Calculated properties

According to mTASK, MgMoRuIr (F-43m) has a DOS within ~0.2 eV of EF of 1.167 states/eV per atom and a mean carrier speed at the Fermi energy of 2.251 10⁵ m/s.
At the DFT (r2SCAN) level, SrRuP (P4/nmm) (-2.4% biaxial strain in the (001) plane) shows a minimum optical phonon frequency ω_min at the Γ point (imaginary modes negative) of 82.81 cm⁻¹.
According to B3LYP+SOC, Mg2Bi2S4BrCl (Cm) has an average volume per atom of 25.5 Å3/atom.
At the DFT-LDA level, Mg2ZnO3 (P-3m1) shows an average volume per atom of 9.1 Å3/atom.
At the DFT (r2SCAN) level, NaMgAs (No. 129) shows an E_f of -0.80 eV/atom.
According to hybrid DFT (HSE06), CaPdGa6 (P4/mmm) (on the lattice of CaPdAl6) has a calculated bandgap of 0.00 eV.
At the DD-PBE0 level, BiTeF (No. 186) shows a calculated bandgap of 1.82 eV.
At the DFT (r2SCAN) level, gamma-TeO2 (P212121) (-2.4% uniaxial strain along [100]) shows a first-shell Te bond distance (max.) of 2.192 angstrom and a mean lateral strain ε_lat of 0.264 %.
According to DFT (r2SCAN), MoSnPb (No. 46) has an E_f of 0.23 eV/atom.
At the r2SCAN+D4+SOC level, Cd4Hg4S7Se (No. 156) shows an E_f of -0.55 eV/atom.
According to Tersoff (force field), Ge2Si (I-4m2) (+1.5% shear strain between [001] and [110]) has an E_strain of 1.049 meV/atom and a σ_shear of 1.035 GPa.
At the DFT (PBEsol) level, MoGeSi (No. 65) shows a bulk resistivity at room temperature of 19.4 μΩ·cm.
At the DFT (PBEsol) level, LaNiO3 (No. 74) shows a minimum optical phonon frequency ω_min at the Γ point (imaginary modes negative) of 81.25 cm⁻¹.
At the DFT (PBEsol) level, AgSn3 (No. 123) (remark: doubtful) shows a mean carrier speed at the Fermi energy of 10.19 10⁵ m/s, a C11 of 86.59 GPa, a C12 of 45.48 GPa, a C33 of 56.27 GPa, a C44 of 10.67 GPa and an intraband plasma frequency ωp (E ∥ ab) of 8.728 eV.
At the optB86b-vdW level, Y4Cu4O4SSe3 (No. 99) shows a me* of 0.27 m_e.
According to DFT (r2SCAN), LiVCoAl (F-43m) has an average volume per atom of 11.7 Å3/atom.
At the DFT (PBEsol) level, MnTl12 (No. 204) shows a DOS within ~0.4 eV of EF of 0.543 states/eV per atom, a spin polarization around the Fermi energy of -16.51 %, a G_VRH of 7.78 GPa, an E_VRH of 21.81 GPa, a C11 of 48.96 GPa and a C12 of 30.75 GPa.
According to MACE-MPA-0+D3(BJ) (machine-learned potential), SrAgAsO4 (No. 63) (fixed CaAgAsO4 cell) has a minimum optical phonon frequency ω_min at the Γ point (imaginary modes negative) of -67.05 cm⁻¹.
According to hybrid DFT (HSE06), In5Ga2P7 (No. 119) (fixed In5Ga2As7 cell) has a calculated bandgap of 0.87 eV.
According to DFT (r2SCAN), ScYO3 (R-3) has a G_VRH of 73.17 GPa, an E_VRH of 191.3 GPa, a C11 of 291.4 GPa, a C12 of 145.2 GPa and a C13 of 105.0 GPa.
According to r2SCAN+rVV10, CaCo2O6 (No. 162) (+0.75% strain applied along the [11-20] axis) has a total magnetic moment per atom of 0.44 μB/atom.
According to DFT (r2SCAN), B2 PdAl (Pm-3m) (-1.2% biaxial strain in the (001) plane) (remark: doubtful: the k-mesh, or the interpolation on it, may be too coarse) has a minimum optical phonon frequency ω_min at the Γ point (imaginary modes negative) of 238.7 cm⁻¹.
According to mBEEF, V2IrC (No. 166) has a DOS within ~0.2 eV of EF of 0.687 states/eV per atom and a mean carrier speed at the Fermi energy of 3.574 10⁵ m/s.
According to hybrid DFT (HSE06), InGaAl2P4 (No. 38) has an average volume per atom of 21.7 Å3/atom.
According to DFT (PBEsol), SrSnPbTe3 (No. 44) has a me* of 0.13 m_e.
According to GAM, Na2ZnSnTe4 (I-4) has an average volume per atom of 39.1 Å3/atom.
At the SCAN+rVV10 level, TiTa2W3 (No. 164) shows a DOS within ~0.2 eV of EF of 0.982 states/eV per atom.
At the DFT (PBEsol) level, ferroelectric LiTaO3 (R3c) (-1.6% biaxial strain in the (10-10) plane) shows a static dielectric constant ε0 of 38.8. In the lab, unstrained LiTaO3 (R3c) shows a static permittivity of 43 (298 K).
At the DFT (r2SCAN) level, BaMgGa3 (No. 119) shows an E_f of -0.45 eV/atom.
According to DFT (PBEsol), RbK3Na4S4 (No. 107) (shear strain of +3.6% between the [100] and [001] directions) has a minimum optical phonon frequency ω_min at the Γ point (imaginary modes negative) of 68.69 cm⁻¹, an average high-frequency dielectric constant of 3.621 and a long-wavelength refractive index n∞ averaged over polarisation directions of 1.903.
According to hybrid DFT (HSE06), CdBe4S4Se (No. 160) has a calculated bandgap of 1.80 eV.
According to DFT (r2SCAN), In2AlGaS6 (P1) has an average volume per atom of 24.2 Å3/atom.